HSE06 run on Ca2Al2SiO7 (P21) finished: calculated direct gap E_g^dir = 6.49 eV
HSE06 run on wurtzite BeTe finished: calculated direct gap E_g^dir = 3.54 eV [expt.: BeTe (F-43m): smallest direct gap 4.2 eV]
HSE06 run on Mn3PtO4(OH)8 (P-1) finished: calculated direct gap E_g^dir = 2.32 eV, calculated electronic band gap E_g with SOC included = 2.26 eV
HSE06 run on tetragonal Al2CuAgTe4 (#82) finished: calculated direct gap E_g^dir = 2.07 eV